DFT results

According to hybrid DFT (HSE06), LaAgAu$_{3}$ [Imm2] (remark: doubtful: the cell and its end members may not have kept one structure) has an E$_{mix}$ (ref. LaAu$_{4}$ and LaAg$_{4}$, both I4/mmm) of -23.43 meV atom⁻¹.